DFT results

We ran MACE-MPA-0+D3(BJ) (machine-learned potential) on Se2O [C2] and found that its E_f is -0.2 eV per atom.

When Ag3Ru3MoW [Amm2] (on the lattice of WMoRu3Ir3) is calculated with HISS, the density of states within about 0.2 eV of the Fermi energy is 0.375 states/eV per atom.

When ZrCa6Se8 [Fm-3m] (+2.4% biaxial strain in the (111) plane) is calculated with PBEsol, the E(ε) − E(0) is 7.593 meV per atom and the average in-plane stress (σ_xx + σ_yy)/2 (tensile > 0) is 1.868 GPa.

When In3PdNi2Ca6 [Cmmm] is calculated with HSE06, the density of states within about 0.4 eV of the Fermi energy is 0.462 states/eV per atom, the max. Γ phonon freq. (computed cell) is 207.8 cm⁻¹ and the Ca2PdIn–Ca2NiIn mixing energy (P4/mmm endmembers as reference) is 2.359 meV per atom.

We ran HSE06 on CoIrRuNb [Pmmm] and found that its calculated bandgap is 0.0 eV.

We ran PBEsol on In3Al4P7 [R3m] (+3.6% uniaxial strain along [1-100], other dimensions held) and found that its softest optical mode frequency at q = 0 (negative if unstable) is 37.21 cm⁻¹, its average high-frequency dielectric constant is 9.528 and its isotropically averaged refractive index n(λ → ∞) is 3.087.

We ran r²SCAN on CuMgKS2 [P2/c] (at 1.5 GPa) and found that its calculated bandgap is 2.6 eV.

When SnHgK2Te4 [I-42m] (on the lattice of Rb2HgSnTe4) is calculated with PBEsol, the ⟨d_NN⟩ is 3.026 Å and the mean distance between the potassium site and the 10 closest atoms is 3.710 Å.

We ran AM05 on CaSrO2 [R-3m] (-3% biaxial strain in the (11-20) plane) and found that its E(ε) − E(0) is 19.29 meV per atom and its average in-plane stress (σ_xx + σ_yy)/2 (tensile > 0) is -6.964 GPa.

When CrO2 [Pa-3] is calculated with r2SCAN+rVV10, the density of states within about 0.4 eV of the Fermi energy is 0.222 states/eV per atom, the degree of spin polarisation around E_F is 100 % and the maximum local spin moment is 2.157 Bohr magnetons.

We ran r²SCAN on Al2GaInN4 [C2/m] (at 4 GPa) and found that its calculated bandgap is 2.8 eV.

We ran PBEsol+D3(BJ) on boron monoselenide [R-3m] (on the lattice of BS) (remark: doubtful: a control may not isolate what it is meant to, or may not be quite as described) and found that its calculated E_g (direct) is 3.328 eV.

When Al2ZnCu3 [P4/mmm] is calculated with HSE06, the calculated bandgap is 0.0 eV.

When Zn5Mg2STe6 [R3m] is calculated with r²SCAN, the E_f is -0.7 eV per atom.

When Ag2MgSiS4 [I-42m] (on the lattice of MgAg2GeS4) is calculated with B3PW91, the calculated E_g (direct) is 2.975 eV.

We ran PBEsol on Fr2AsOClF4 [I4mm] (remark: doubtful: the cell and its end members may not have kept one structure) and found that its Fr2AsOF5–Fr2AsOCl5 mixing energy (I4mm endmembers as reference) is 25.76 meV per atom.

We ran RS-DDH on zinc-blende gallium nitride [F-43m] (-3% biaxial strain in the (110) plane) and found that its calculated E_g (direct) is 3.227 eV. In the lab, unstrained GaN (zincblende, F-43m) shows a band gap of 3.3 eV (low temperature).

When W2N [Pnnm] (on the lattice of Nb2N) is calculated with r²SCAN, the dimensionless electron–phonon coupling λ_el-ph is 1.315 and the electronic MFP λ_e (T = 300 K) is 1.756 nm.

When La2RhAuC [P4/mmm] is calculated with PBEsol, the E_f is -0.5 eV per atom.

We ran rVV10 on HgSbS3 [Cmc21] and found that its E_f is -0.2 eV per atom.

We ran r²SCAN on Th4N4Cl3F [Cm] and found that its static dielectric constant is 12.

When BiMg4 [P-3m1] is calculated with HSE06 (remark: without LO-TO splitting), the highest-frequency Γ mode without LO–TO splitting is 248 cm⁻¹.

We ran HSEsol on Ba2Zn4BiP3 [C222] and found that its volume per atom is 22 A^3/atom.

When AlGa2In2As5 [I-4m2] is calculated with HSE06 (remark: doubtful: it includes the strain energy of another functional's geometry), the E_f is -0.4 eV per atom.